cubic perovskite AlLaO3, holes in the valence band; HSE06+SOC; maximum S²σ/τ at 300 K: 37 ×10¹⁰ W/(m K² s); maximum S²σ/τ at 600 K: 86 ×10¹⁰ W/(m K² s); maximum S²σ/τ at 900 K: 120 ×10¹⁰ W/(m K² s)
Bi2Mg6PN (Fm-3m), holes in the valence band; r2SCAN+SOC (remark: The undoped crystal's own electrons and holes change the coefficient by 10 μV/K or more up to 10¹⁸ per cm³ at 600 K and up to 10¹⁹ at 900 K, and the second set's often at heavier doping and lower temperature too. Those values hang on the gap, and on giving electrons and holes the same relaxation time. r2SCAN usually makes a gap too narrow. HSE06 gives these bands a gap of 0.61 eV); highest power factor normalised by the relaxation time at 300 K with a Seebeck coefficient of magnitude no less than 100 microvolts per K: 4.5 ×10¹⁰ W/(m K² s); highest power factor normalised by the relaxation time at 600 K with a Seebeck coefficient of magnitude no less than 100 microvolts per K: 12 ×10¹⁰ W/(m K² s)
Lu2Si2O7 (P43212), holes in the valence band; r2SCAN+SOC (remark: The holes are so heavy that they may hop rather than move in bands, which the calculation assumes); maximum S²σ/τ at 300 K: 10 ×10¹⁰ W/(m K² s); maximum S²σ/τ at 600 K: 10 ×10¹⁰ W/(m K² s); maximum S²σ/τ at 900 K: 8.8 ×10¹⁰ W/(m K² s)
CaB2C2 (I4/mcm), conduction-band electrons; r2SCAN+SOC (remark: The undoped crystal's own electrons and holes change the coefficient by 10 μV/K or more up to 10¹⁸ per cm³ at 600 K and up to 10¹⁹ at 900 K, and the second set's often at heavier doping and lower temperature too. Those values hang on the gap, and on giving electrons and holes the same relaxation time. r2SCAN usually makes a gap too narrow. HSE06 gives these bands a gap of 0.98 eV); highest power factor normalised by the relaxation time at 600 K with a Seebeck coefficient of magnitude no less than 100 microvolts per K: 29 ×10¹⁰ W/(m K² s)
YVO8Se2 (Aem2), holes in the valence band; HSE06+SOC; maximum S²σ/τ at 300 K: 5.7 ×10¹⁰ W/(m K² s); maximum S²σ/τ at 600 K: 11 ×10¹⁰ W/(m K² s); maximum S²σ/τ at 900 K: 16 ×10¹⁰ W/(m K² s)
PtAlTaO6 (P42nm), electrons; r2SCAN+SOC; highest power factor normalised by the relaxation time at 300 K with a Seebeck coefficient of magnitude no less than 100 microvolts per K: 3.2 ×10¹⁰ W/(m K² s)
potassium praseodymium palladium oxide (KPrPdO3) (C2/m), holes in the valence band; r2SCAN+SOC (remark: The undoped crystal's own electrons and holes change the coefficient by 10 μV/K or more up to 10¹⁸ per cm³ at 600 K and up to 10²⁰ at 900 K, and the second set's often at heavier doping and lower temperature too. Those values, of which some even have their sign reversed, hang on the gap, and on giving electrons and holes the same relaxation time. r2SCAN usually makes a gap too narrow. In the DFT code and without spin-orbit coupling, HSE06 gives these bands a gap of 2.33 eV); maximum S²σ/τ at 300 K: 26 ×10¹⁰ W/(m K² s); maximum S²σ/τ at 600 K: 36 ×10¹⁰ W/(m K² s); maximum S²σ/τ at 900 K: 40 ×10¹⁰ W/(m K² s)
BeBaSiO4 (Cm), conduction-band electrons; r2SCAN+SOC; maximum S²σ/τ at 300 K: 3.0 ×10¹⁰ W/(m K² s); maximum S²σ/τ at 600 K: 8.0 ×10¹⁰ W/(m K² s); maximum S²σ/τ at 900 K: 14 ×10¹⁰ W/(m K² s)
thallium indium sulfide (TlInS2) (R-3m), holes in the valence band; r2SCAN+SOC (remark: The undoped crystal's own electrons and holes change the coefficient by 10 μV/K or more up to 10¹⁸ per cm³ at 900 K, and the second set's often at heavier doping and lower temperature too. Those values hang on the gap, and on giving electrons and holes the same relaxation time. r2SCAN usually makes a gap too narrow. HSE06 gives these bands a gap of 1.21 eV); highest power factor normalised by the relaxation time at 900 K with a Seebeck coefficient of magnitude no less than 100 microvolts per K: 31 ×10¹⁰ W/(m K² s)
CaSrGeS4 (P21/m), conduction-band electrons; r2SCAN+SOC; highest power factor normalised by the relaxation time at 300 K with a Seebeck coefficient of magnitude no less than 100 microvolts per K: 10 ×10¹⁰ W/(m K² s)
hafnium zirconium palladium antimonide (HfZr2Pd4Sb4) (I-42m), conduction-band electrons; HSE06+SOC; maximum S²σ/τ at 300 K: 12 ×10¹⁰ W/(m K² s); maximum S²σ/τ at 600 K: 37 ×10¹⁰ W/(m K² s); maximum S²σ/τ at 900 K: 64 ×10¹⁰ W/(m K² s)
Ca2SeS (R-3m), conduction-band electrons; r2SCAN+SOC; maximum S²σ/τ at 300 K: 11 ×10¹⁰ W/(m K² s); maximum S²σ/τ at 600 K: 30 ×10¹⁰ W/(m K² s); maximum S²σ/τ at 900 K: 54 ×10¹⁰ W/(m K² s)
La3AuSnS7 (P63), electrons; r2SCAN+SOC; maximum S²σ/τ at 300 K: 16 ×10¹⁰ W/(m K² s); maximum S²σ/τ at 600 K: 22 ×10¹⁰ W/(m K² s); maximum S²σ/τ at 900 K: 23 ×10¹⁰ W/(m K² s)
Cu2ZrTeSeS (C2/m), electrons; r2SCAN+SOC (remark: The undoped crystal's own electrons and holes change the coefficient by 10 μV/K or more up to 10¹⁸ per cm³ at 300 K, up to 10¹⁹ at 600 K and up to 10²⁰ at 900 K, and the second set's often at heavier doping and lower temperature too. Those values, of which some even have their sign reversed, hang on the gap, and on giving electrons and holes the same relaxation time. r2SCAN usually makes a gap too narrow. HSE06 gives these bands a gap of 0.70 eV); maximum S²σ/τ at 300 K: 5.5 ×10¹⁰ W/(m K² s); maximum S²σ/τ at 600 K: 14 ×10¹⁰ W/(m K² s); maximum S²σ/τ at 900 K: 18 ×10¹⁰ W/(m K² s)
NH4BPO4F (P213), holes in the valence band; r2SCAN+SOC (remark: The holes are so heavy that they may hop rather than move in bands, which the calculation assumes); maximum S²σ/τ at 300 K: 4.4 ×10¹⁰ W/(m K² s); maximum S²σ/τ at 600 K: 3.6 ×10¹⁰ W/(m K² s); maximum S²σ/τ at 900 K: 3.0 ×10¹⁰ W/(m K² s)
lanthanum scandium oxide (LaScO3) (R-3c), conduction-band electrons; r2SCAN+SOC; maximum S²σ/τ at 300 K: 21 ×10¹⁰ W/(m K² s); maximum S²σ/τ at 600 K: 26 ×10¹⁰ W/(m K² s); maximum S²σ/τ at 900 K: 24 ×10¹⁰ W/(m K² s)